First-principles data

We ran DFT-HSE06 on K₃LiPtO₄ (C2/c, No. 15) and found that its max abs(m) in Pt atomic spheres is 0.73 μ_B and its max abs(m) in O atomic spheres is 0.35 μ_B.

When K₄Na₂Fe(HF₂)₃F₆ (P2, No. 3) is calculated with DFT-HSE06, the max abs(m) in Fe atomic spheres is 4.11 μ_B.